DFT results

formula	symmetry	system	method	remark	result
SrLaPt6P2	P4mm	(201) surface	r²SCAN	on the Pt side of (201), C next to Pt, O to La and Pt	CO₂ dissociation barrier relative to the adsorbed molecule at the r2SCAN level 1.42 eV; r2SCAN activation energy for CO₂ dissociation from the gas phase 0.55 eV; r2SCAN energy of CO₂ fragments coadsorbed on neighboring sites 0.39 eV; E_TS(CO₂ dissociation, r²SCAN) 0.55 eV
LiCu₃	Pmmn, orthorhombic	(001) facet	r²SCAN	on (001), C next to Cu, O to Cu and Li	CO₂ dissociation barrier relative to the adsorbed molecule at the r2SCAN level 0.83 eV; E_TS(CO₂ dissociation, r²SCAN) -0.09 eV; r2SCAN energy of CO₂ fragments coadsorbed on neighboring sites -0.70 eV